Simulation summary

With r²SCAN+rVV10 + transition-state theory with a kT/h prefactor, we obtain for a Ge dangling-bond center with three Ge-O back bonds near the interface of nitrided GeO₂ on (001)-oriented Ge (5.1 Å into the amorphous GeO2 from interface 1, total charge 0, reaction: Ge• + HCl → Ge-Cl + H) (remark: one path at one site in one model; the released atom ends up bonded, not free; not checked against measurements) a log10 kf (kf in s⁻¹, ZPE-corrected) at 125 °C of 4.0, a log10 kf (kf in s⁻¹, ZPE-corrected) at 400 °C of 7.9, a common logarithm of the zero-point-corrected back-reaction rate in s⁻¹ at 125 °C of 1.2 and a common logarithm of the zero-point-corrected back-reaction rate in s⁻¹ at 400 °C of 6.2.
With RPBE + transition-state theory with a kT/h prefactor, we obtain for a Si dangling bond back-bonded to three O atoms near the SiO₂/Si(001) interface (3.1 Å into the amorphous SiO2 from interface 1, total charge 0, reaction: Si-F + H2O → Si-OH + HF) (remark: one path at one site in one model; not checked against measurements) a log10 kf (kf in s⁻¹, ZPE-corrected) at 125 °C of -5.1, a log10 kf (kf in s⁻¹, ZPE-corrected) at 400 °C of 2.5, a common logarithm of the zero-point-corrected back-reaction rate in s⁻¹ at 125 °C of -0.8 and a common logarithm of the zero-point-corrected back-reaction rate in s⁻¹ at 400 °C of 5.0.
Calculations on a Ge dangling bond (backed by two Si and one Ge) near the interface of SiO2 on relaxed Si0.5Ge0.5(001) (0.5 Å into the Si0.5Ge0.5 from interface 2, total charge 0, reaction: Ge• + H2O → Ge-OH + H) with HISS + transition-state theory with a kT/h prefactor (remark: one path at one site in one model; the released atom ends up bonded, not free; not checked against measurements) yield a log10 kf (kf in s⁻¹, ZPE-corrected) at 125 °C of -2.3, a log10 kf (kf in s⁻¹, ZPE-corrected) at 400 °C of 4.1, a common logarithm of the zero-point-corrected back-reaction rate in s⁻¹ at 125 °C of 0.3 and a common logarithm of the zero-point-corrected back-reaction rate in s⁻¹ at 400 °C of 5.7.
With HSE06 + transition-state theory with a kT/h prefactor, we obtain for a trivalent silicon center bonded to one Si and two O atoms near the interface in SiO₂-covered Si₀.₇₅Ge₀.₂₅(110) strained to match Si (1.4 Å into the amorphous SiO2 from interface 1, total charge 0, reaction: Si-F + H2O → Si-OH + HF) (remark: one path at one site in one model; an end point may not be fully relaxed; the path dips below its start; the reactants have a lower arrangement; not checked against measurements) a log10 kf (kf in s⁻¹, ZPE-corrected) at 125 °C of 8.0 and a log10 kf (kf in s⁻¹, ZPE-corrected) at 400 °C of 10.2.